Relaxed structures from a DFT study of a Si vacancy near the interface of SiO2 on 4H-SiC(1-100)

They can include metastable forms and reference structures, such as a clean host or a free molecule. Learned potentials proposed many of the starting structures, and made any amorphous part.

A periodic cell (C160H8O138Si223, charge +1, net moment 1 μB), relaxed in HSE06:
529
Lattice="12.3112 10.0772 0 -12.3112 10.0772 0 -0.1149 0.7693 25.09" pbc="T T T"
Si -4.69 5.19 0.201
Si 4.487 5.268 0.162
C 7.732 6.99 0.233
C -4.544 7.109 0.223
C 1.478 7.192 0.247
C 4.596 7.183 0.157
C -7.683 7.26 0.179
H 3.04 10.028 0.181
H -9.276 10.064 0.206
Si -4.751 15.124 0.211
Si 4.533 15.398 0.184
Si 1.453 5.304 0.315
Si 1.483 15.389 0.33
C 1.503 17.282 0.258
Si -1.574 5.153 0.362
C -1.57 7.051 0.383
Si -1.585 15.182 0.386
C -1.586 17.08 0.382
Si 2.989 2.808 1.101
C -3.167 4.547 1.139
Si 6.155 7.746 1.059
Si -6.126 7.813 1.089
Si 3.052 7.759 1.134
Si 6.101 12.774 1.145
C -6.611 12.944 1.075
Si 3.044 12.88 1.125
C -6.335 14.469 1.058
C 6.073 14.672 1.06
Si -3.133 2.694 1.234
Si -0.032 2.651 1.168
C -0.027 4.54 1.183
C 3 4.689 1.18
Si -3.091 7.745 1.236
Si 9.193 7.722 1.21
Si -9.245 7.795 1.156
Si -0.029 7.762 1.201
C -0.074 9.642 1.21
C 3.047 9.628 1.203
C 6.169 9.637 1.17
C 9.183 9.626 1.192
C -9.253 9.669 1.23
C -3.107 9.66 1.233
Si 0.009 12.734 1.178
C -3.2 14.575 1.199
C -0.011 14.613 1.192
C 3.042 14.778 1.195
Si -0.037 17.831 1.192
C -0.081 19.711 1.207
C -6.109 9.75 1.254
Si -3.085 12.761 1.395
C -7.706 12.289 1.912
C 1.519 2.091 2.033
Si 4.598 10.276 2.027
Si -7.709 10.351 2.049
C 1.548 12.169 2.038
C 4.558 12.181 2.007
C -1.578 2.074 2.079
Si -10.819 10.277 2.057
Si -1.555 10.252 2.139
Si 1.512 10.274 2.051
Si 7.662 10.256 2.098
Si 10.715 10.252 2.104
C -1.522 12.14 2.13
C 7.631 12.159 2.076
Si -4.587 10.207 2.186
C 6.15 7.073 2.844
Si -6.197 5.225 2.882
Si -3.128 5.203 2.929
Si 6.093 5.162 2.859
Si 3.036 5.252 2.947
C -6.15 7.136 2.87
C 3.054 7.136 2.921
Si -3.127 15.292 2.947
C 3.062 17.229 2.932
Si -0.031 5.198 2.955
C -3.093 7.102 2.974
C -0.021 7.099 2.954
Si -0.02 15.281 2.964
Si 3.053 15.34 2.959
C -3.098 17.174 2.966
C -0.021 17.178 2.952
Si -1.57 2.697 3.84
Si 1.514 2.709 3.812
C -4.666 4.595 3.808
C -1.582 4.586 3.823
C 1.51 4.596 3.843
C 4.578 4.603 3.809
Si -4.634 7.715 3.839
Si 1.52 7.745 3.832
Si 4.608 7.737 3.781
Si 7.66 7.719 3.81
Si -7.704 7.767 3.793
C -10.81 9.638 3.83
C 1.511 9.634 3.826
C 4.604 9.63 3.804
C 7.667 9.609 3.849
C -7.712 9.665 3.813
Si -4.58 12.739 3.806
Si -7.721 12.809 3.759
Si 1.536 12.786 3.825
Si 4.582 12.789 3.801
Si 7.654 12.779 3.834
C -4.664 14.624 3.777
C -1.574 14.663 3.832
C 1.521 14.676 3.849
C 4.592 14.684 3.809
Si -1.559 17.807 3.847
Si 1.516 17.828 3.834
Si -1.549 7.72 3.859
C -4.617 9.62 3.909
C -1.556 9.608 3.88
C 10.736 9.616 3.86
Si -1.524 12.781 3.88
C -6.16 12.146 4.619
Si -0.031 0.183 4.727
C -0.025 2.079 4.707
Si -9.264 10.266 4.704
Si -6.187 10.258 4.724
Si -0.007 10.256 4.741
Si 3.061 10.257 4.702
Si 6.128 10.257 4.71
Si 9.202 10.25 4.737
C -3.068 12.138 4.734
C -9.245 12.16 4.666
C 0.004 12.154 4.73
C 3.06 12.155 4.702
C 6.117 12.153 4.692
C 9.201 12.15 4.718
Si -3.068 10.246 4.777
Si -4.648 5.218 5.595
Si -1.571 5.217 5.604
Si 1.507 5.224 5.618
Si 4.588 5.226 5.582
C -7.707 7.13 5.574
C -4.636 7.113 5.606
C -1.557 7.108 5.623
C 1.516 7.118 5.611
C 4.601 7.119 5.569
C 7.669 7.096 5.58
Si -4.651 15.279 5.582
Si -1.565 15.302 5.608
Si 1.513 15.304 5.624
Si 4.594 15.307 5.587
C -1.559 17.188 5.615
C 1.516 17.198 5.612
Si -6.165 12.778 6.43
Si -0.031 2.703 6.48
C -3.104 4.589 6.484
C -0.039 4.592 6.497
C 3.056 4.593 6.488
Si -6.174 7.742 6.482
Si -3.093 7.734 6.507
Si -0.023 7.737 6.512
Si 3.064 7.739 6.483
Si 6.136 7.736 6.469
C -9.262 9.632 6.477
C -6.173 9.632 6.485
C -3.082 9.622 6.527
C -0.019 9.625 6.507
C 3.054 9.627 6.478
C 6.136 9.624 6.477
C 9.213 9.623 6.502
Si -9.258 12.782 6.45
Si -3.088 12.78 6.506
Si -0.017 12.783 6.499
Si 3.053 12.78 6.474
Si 6.128 12.777 6.46
Si 9.211 12.776 6.492
C -6.188 14.658 6.451
C -3.102 14.664 6.478
C -0.035 14.671 6.503
C 3.059 14.673 6.495
C 6.123 14.667 6.465
Si -3.103 17.812 6.488
Si -0.027 17.818 6.508
Si 3.062 17.82 6.485
C -0.029 19.705 6.497
C 1.508 2.077 7.339
C -7.706 12.151 7.293
C -4.64 12.152 7.339
C 4.595 12.15 7.325
C 7.666 12.152 7.35
C -1.557 2.083 7.39
Si -10.803 10.26 7.372
Si -7.72 10.257 7.352
Si -4.631 10.259 7.378
Si -1.544 10.261 7.412
Si 1.518 10.259 7.382
Si 4.595 10.255 7.354
Si 7.673 10.258 7.37
Si 10.752 10.261 7.394
C -1.548 12.161 7.399
C 1.51 12.154 7.362
C -6.164 7.114 8.245
C 6.147 7.11 8.235
Si -6.186 15.296 8.226
Si 6.125 15.298 8.235
Si -3.099 5.222 8.265
Si -0.047 5.221 8.281
Si 3.056 5.219 8.277
C -3.095 7.115 8.274
C -0.033 7.114 8.291
C 3.065 7.114 8.266
Si -3.1 15.303 8.261
Si -0.045 15.302 8.286
Si 3.058 15.299 8.283
C -3.099 17.194 8.262
C -0.035 17.194 8.288
C 3.065 17.193 8.268
Si 1.493 2.695 9.113
C -4.653 4.591 9.092
C 1.493 4.584 9.141
Si -7.687 7.73 9.142
Si 4.626 7.728 9.137
Si 7.677 7.745 9.146
C -10.807 9.627 9.148
C -7.711 9.614 9.114
C -4.625 9.63 9.142
C 4.601 9.611 9.116
C 7.683 9.63 9.138
Si -7.709 12.779 9.058
Si -4.644 12.782 9.113
Si 1.495 12.773 9.13
Si 4.598 12.779 9.078
Si 7.667 12.781 9.118
C -4.653 14.668 9.085
C 1.493 14.663 9.148
Si -1.555 2.709 9.18
C -1.58 4.6 9.207
C 4.612 4.59 9.153
Si -4.632 7.744 9.153
Si -1.575 7.743 9.189
Si 1.518 7.739 9.154
C -1.546 9.633 9.181
C 1.508 9.626 9.156
C 10.759 9.634 9.17
Si -1.552 12.789 9.188
C -1.581 14.68 9.207
C 4.611 14.669 9.164
Si -1.58 17.823 9.182
Si 1.516 17.818 9.152
C -9.25 12.121 9.889
C -6.198 12.144 9.94
C 3.059 12.12 9.909
Si -9.248 10.224 10
Si 3.067 10.224 10.008
Si -6.179 10.262 9.986
Si -3.088 10.272 10.045
Si 6.132 10.261 9.987
Si 9.219 10.271 10.04
C 6.113 12.144 9.951
C -3.112 12.154 10.009
C 9.2 12.154 10.011
C -0.008 2.094 10.093
Si -0.015 10.267 10.089
C -0.008 12.172 10.105
Si -0.02 20.344 10.079
Si -4.661 5.232 10.839
Si -4.662 15.31 10.833
Si 1.484 5.231 10.909
C -7.643 7.112 10.924
C -4.628 7.131 10.932
C 1.521 7.122 10.927
C 4.669 7.11 10.92
C 7.682 7.131 10.926
Si 1.484 15.311 10.915
C 1.52 17.201 10.926
Si 4.651 5.217 10.968
Si -1.592 5.253 11.015
C -1.598 7.147 10.992
Si -1.593 15.333 11.015
Si 4.651 15.295 10.976
C -1.601 17.226 10.986
Si -9.27 12.773 11.59
Si 3.04 12.776 11.605
C 3.036 4.583 11.725
C -6.17 9.678 11.748
C 6.141 9.678 11.75
Si -6.241 12.752 11.694
Si 6.071 12.752 11.703
C 3.036 14.664 11.734
C -3.19 4.562 11.775
Si 3.114 7.693 11.766
Si -6.133 7.805 11.825
Si -0.027 7.758 11.807
Si 6.178 7.804 11.822
C -9.233 9.567 11.78
C 3.08 9.566 11.787
C -3.086 9.696 11.831
C 9.224 9.695 11.827
Si -3.1 12.762 11.782
Si 9.213 12.761 11.783
C -6.103 14.623 11.837
C -3.191 14.64 11.772
C 6.21 14.624 11.845
Si -0.03 17.837 11.802
Si 3.113 17.772 11.767
Si -0.008 2.748 11.91
C -0.043 4.644 11.916
Si -3.135 7.819 11.87
C -0.013 9.623 11.883
Si -0.009 12.829 11.92
C -0.045 14.725 11.92
Si -3.138 17.896 11.867
C -0.016 19.701 11.874
C 1.62 2.047 12.634
Si -7.717 10.279 12.636
Si 4.597 10.279 12.642
C 1.618 12.129 12.645
C -7.793 12.168 12.569
C -4.707 12.199 12.618
C 4.518 12.169 12.582
C 7.608 12.199 12.623
C -1.571 2.085 12.698
Si -10.738 10.218 12.679
Si 1.576 10.223 12.684
Si -4.661 10.333 12.658
Si 7.651 10.333 12.657
C -1.574 12.165 12.702
Si -1.546 10.293 12.787
Si 10.764 10.291 12.782
O -3.615 4.942 13.126
O -3.619 15.02 13.122
O 3.284 6.918 13.214
O 3.282 17.002 13.22
O -0.074 7.094 13.304
O -0.077 17.178 13.3
Si 2.987 5.33 13.431
O 6.386 7.508 13.449
Si 2.987 15.412 13.439
O -5.925 7.508 13.451
O -3.341 7.569 13.498
Si -5.159 14.523 13.502
Si 7.156 14.522 13.507
O -3.344 17.646 13.496
Si 0.08 5.499 13.607
Si 0.08 15.584 13.609
H -1.636 2.477 13.722
H -1.645 12.556 13.726
O 2.127 2.524 13.912
O 2.124 12.605 13.923
O -4.999 12.912 13.854
O 7.319 12.911 13.86
H -7.678 9.83 14.041
H 4.639 9.827 14.047
Si -8.545 12.855 14.103
Si 3.763 12.857 14.115
O 1.564 5.242 14.174
O -10.575 9.706 14.206
O -4.702 9.731 14.172
O 1.738 9.725 14.215
O 7.61 9.732 14.171
O 1.562 15.326 14.178
O 4.002 4.402 14.301
Si -4.654 8.106 14.324
Si 7.655 8.107 14.324
O 3.999 14.481 14.311
O -1.487 9.841 14.361
O 10.82 9.834 14.354
O -5.679 5.119 14.84
O -0.925 5.078 14.795
O -5.683 15.198 14.835
O -0.922 15.171 14.802
O -8.113 12.17 15.472
O 4.189 12.168 15.484
O 2.797 7.755 15.736
Si 1.769 9.014 15.662
Si 1.762 19.086 15.661
O 2.784 17.821 15.766
O -4.653 7.837 15.916
O 7.65 7.844 15.918
Si -1.121 9.43 15.89
Si -1.129 19.505 15.886
O 0.242 8.547 15.957
O 0.234 18.621 15.956
Si -0.981 4.689 16.364
O -7.237 6.421 16.444
O 5.08 6.423 16.448
Si -0.969 14.774 16.369
Si -6.203 15.249 16.361
Si 6.104 15.247 16.363
O -1.311 3.109 16.471
O -1.291 13.191 16.459
O -2.349 8.689 16.6
O -2.361 18.777 16.602
O -10.02 10.116 16.73
O 2.294 10.108 16.747
Si -8.316 7.539 16.838
Si 3.99 7.537 16.825
O -0.802 10.714 16.798
O 11.508 10.713 16.785
Si -8.113 12.928 16.903
Si 4.201 12.924 16.916
O -6.831 13.881 16.947
O 5.487 13.873 16.948
O 2.946 3.853 17.092
O 0.447 4.935 17.122
O -2.185 5.468 17.086
O -7.682 9.04 17.08
O 4.631 9.032 17.088
O 2.96 13.939 17.112
O 0.458 15.017 17.133
O -2.174 15.548 17.095
O -4.888 5.285 17.234
Si -3.801 8.367 17.227
Si 8.499 8.376 17.233
O -4.875 15.352 17.224
Si -0.631 2.043 17.477
Si -0.614 12.129 17.471
O 0.915 2.436 17.722
Si -8.714 10.167 17.699
Si 3.601 10.157 17.714
O 0.934 12.515 17.718
Si 1.523 3.932 17.829
Si 1.534 14.015 17.842
O -4.523 9.656 17.949
O -8.119 11.66 17.912
O 4.193 11.653 17.925
Si -3.52 5.548 17.994
O 7.774 9.658 17.969
Si -3.515 15.629 17.994
O 3.253 7.117 18.209
O 3.303 17.2 18.247
O -3.643 7.155 18.327
O -3.65 17.235 18.324
O -1.298 2.124 18.938
O -1.275 12.241 18.934
O -3.451 4.383 19.138
O -3.441 14.473 19.144
O -9.12 9.627 19.172
O 3.2 9.606 19.185
O 1.788 4.349 19.365
O 1.796 14.43 19.379
Si 3.326 8.027 19.548
Si -4.298 10.235 19.48
Si 7.984 10.226 19.509
Si -8.983 8.06 19.569
O -2.734 9.815 19.639
O 9.547 9.807 19.674
O -4.427 11.892 19.754
O 7.854 11.89 19.793
O -7.539 7.838 20.245
O 4.795 7.764 20.155
Si -3.769 13.35 20.294
Si 8.523 13.362 20.311
O -0.631 8.203 20.37
O 2.049 17.748 20.444
O -0.649 18.272 20.409
Si -1.071 2.182 20.538
O 2.065 7.641 20.455
O 6.972 9.329 20.467
O -5.312 9.366 20.452
Si -1.041 12.28 20.533
Si -1.65 9.418 20.761
Si -1.685 19.475 20.797
Si 1.172 4.36 20.854
Si 1.199 14.451 20.877
O 0.159 3.112 21.004
O 0.373 5.767 21.041
O 0.182 13.204 21.027
O -2.443 2.832 21.092
Si 0.6 7.372 21.065
Si 6.082 8.079 21.071
Si -6.224 8.167 21.11
O -0.795 10.766 21.063
O 11.474 10.752 21.096
O -2.424 12.907 21.086
O 0.396 15.854 21.069
Si 0.603 17.462 21.084
O 6.907 6.691 21.276
O -5.427 6.764 21.321
O -4.566 14.26 21.417
O 7.759 14.328 21.421
O 2.394 4.161 21.934
O -2.633 9.031 21.98
O 9.634 8.963 21.993
O 2.429 14.261 21.953
Si -4.537 5.702 22.174
Si -4.542 15.711 22.166
O -3.098 6.483 22.372
O -3.096 16.473 22.36
O 5.455 8.367 22.527
O 0.622 7.902 22.58
O -6.784 8.579 22.567
O 0.666 17.996 22.597
Si -2.941 7.94 23.092
Si -2.966 17.927 23.091
O 2.909 9.014 23.152
O -9.355 9.064 23.169
Si 2.698 4.522 23.476
Si 2.74 14.622 23.497
Si 4.453 8.945 23.623
O 4.048 5.428 23.74
O -5.004 5.504 23.729
Si 1.378 8.809 23.656
Si -7.822 9.076 23.672
O -11.552 10.324 23.706
O 0.698 10.306 23.694
O -5.01 15.487 23.721
Si 1.424 18.905 23.667
O 4.955 10.503 23.763
O 4.079 15.551 23.766
O 1.419 5.431 23.91
O -7.391 10.661 23.904
O 10.483 10.931 23.919
O 7.641 10.955 23.878
O -4.754 11.115 23.947
O 1.447 15.514 23.927
H -1.638 5.525 24.037
O 7.973 8.153 23.953
O -4.296 8.312 23.959
O -1.886 11.033 23.954
O -1.665 8.152 24.077
H -1.69 15.508 24.074
O -1.683 18.134 24.066
Si -0.342 1.041 24.583
O 2.824 3.276 24.552
Si -0.366 11.13 24.59
Si 6.17 11.189 24.571
Si 9.06 11.269 24.621
O 2.87 13.374 24.569
Si -3.306 11.309 24.678
Si -6.182 11.372 24.714
O -0.114 2.658 24.782
O -0.113 12.744 24.793
O 5.969 12.798 24.763
O 9.07 12.889 24.831
O -3.39 12.907 25.016
O -6.344 13.002 25.041
